First-principles data

HSE06 run on HfRuIrAl intermetallic (F-43m) finished: calculated energy gap = 0.60 eV
PBEsol run on CoNi5Al2 intermetallic (I4/mmm) finished: calculated energy gap = 0.00 eV
WC run on SnCaO2S (P4mm) finished: calculated energy gap = 0.54 eV
WC run on Cd6SeTe5 (P-4m2) finished: ΔHf = -0.34 eV atom⁻¹
PBEsol run on SiSnO4 (P21/c) finished: cell volume per atom = 9.8 Å^3/atom
SCAN+rVV10 run on CdNa2SiSe2Te2 (C2) (remark: doubtful: it includes the strain energy of another functional's geometry) finished: ΔHf = -0.68 eV atom⁻¹
PBEsol run on Sr2F2ClBr (P4mm) finished: directionally averaged long-wavelength refractive index = 1.775, birefringence (ne − no) = -0.032
r2SCAN+rVV10 run on PtRh4Ti5 intermetallic (P4/mmm) finished: DOS within ~0.2 eV of EF = 1.111 states/eV per atom
HSE06 run on barium scandium oxide (Ba2ScO3) (Immm), under uniaxial strain of +0.75% in the [001] direction finished: calculated energy gap = 0.00 eV
PBE0 run on ScSb3Se3Te3 (Pm) finished: calculated minimum vertical band gap = 1.558 eV
HSE06 run on InMoOCl4 (C2) (remark: doubtful) finished: electron band mass = 3.11 m₀
HSE06 run on zinc hafnium nitride (ZnHfN2) (I-42d), +1.6% biaxial strain parallel to (001) finished: calculated energy gap = 3.29 eV
LDA run on Ga2CdGeAs4 (I-42m) finished: elastic constant C44 = 49.31 GPa, Voigt-Reuss-Hill Poisson ratio ν_VRH = 0.265, longitudinal wave velocity of the polycrystalline aggregate = 4.617 km s⁻¹, transverse wave speed cT in a polycrystalline solid = 2.610 km s⁻¹, Debye temperature from elastic constants = 302.8 K
mTASK run on InAl3P4 (Pmm2), on the lattice of InAl3As4 finished: calculated minimum vertical band gap = 2.924 eV
HSEsol run on zinc niobium boride (ZnNb2B6) (P6/mmm) finished: DOS within ~0.2 eV of EF = 0.154 states/eV per atom, polycrystalline shear modulus in the Voigt-Reuss-Hill approximation = 205.3 GPa, polycrystalline Young's modulus (Hill) = 493.3 GPa, elastic constant C11 = 605.2 GPa, elastic constant C12 = 135.6 GPa, elastic constant C13 = 130.3 GPa
HSE06 run on Zn2CdMgSe2S2 (C2), -0.75% biaxial strain parallel to (001) finished: cell volume per atom = 23.4 Å^3/atom
PBEsol run on AgCo2Al3 intermetallic (P4/mmm) finished: ΔHf = -0.45 eV atom⁻¹
MS-PBEl run on CaSnTe2 (P4/mmm) finished: cell volume per atom = 32.8 Å^3/atom
PBEsol run on CsKH2I4 (I422), at 1 GPa (remark: without LO-TO splitting) finished: maximum zone-center phonon frequency (no LO-TO splitting) = 943 cm⁻¹
HSE06 run on ZnIn2SiN4 (I-42m), on the lattice of ZnIn2GeN4 finished: calculated minimum vertical band gap = 2.064 eV
r2SCAN run on CuRb2Br3Cl (Amm2), lattice parameters set to Rb2AgBr3Cl values finished: mean nearest-neighbour (NN) spacing = 2.665 Å, average distance from the Cu site to its 4 nearest neighbors = 2.394 Å
MACE-MPA-0 (machine-learned potential) run on ScBi5Ga2O2 (I4/mmm) finished: ΔHf = -0.43 eV atom⁻¹
HSE06 run on KNa2As (Pmmn) finished: maximum phonon frequency at Γ (simulation cell) = 218.9 cm⁻¹
PET-OMat-S (machine-learned potential) run on tantalum niobium nitride (TaNbN2) (Amm2) finished: cell volume per atom = 10.8 Å^3/atom